Computed values

Crystal  Case  Functional  Remark  Result
adsorbate-free Ru(0001)  Br atom (bonded to Si, and to Ru of the surface; one of 3 alike) of intact adsorbed SiBr4, adsorbate coverage of 0.99 per nm²  r²SCAN ΔSCF on r²SCAN+rVV10 geometries  its lab check passed, but had no case like this; at best metastable, as a reacted form is lower  Br 3d5/2 core-level binding energy relative to EF (calibrated against one experimental peak) 70.18 eV
hydroxylated (-111) surface of monoclinic ZrO2 with 4.5 bridging OH groups per nm²  Br atom (bonded to H, and to Zr of the surface) of intact adsorbed HBr, adsorbate coverage of 0.75 per nm²  HSE06 ΔSCF on r²SCAN+rVV10 geometries  its lab check passed, but had no case like this; at best metastable, as a reacted form is lower  Br 3d5/2 core ionization energy (relative to the vacuum level of the surface with no adsorbate, calibrated using one experimental peak) 76.42 eV
hydroxylated (-111) surface of monoclinic HfO2 with 2.3 terminal and 2.3 bridging OH groups per nm²  Br atom (bonded to Br; accepting an H bond from O) of intact adsorbed Br2, adsorbate coverage of 0.76 per nm²  r²SCAN ΔSCF on r²SCAN+rVV10 geometries  its lab check passed, but had no case like this  Br 3d5/2 core ionization energy (relative to the vacuum level of the surface with no adsorbate, calibrated using one experimental peak) 74.51 eV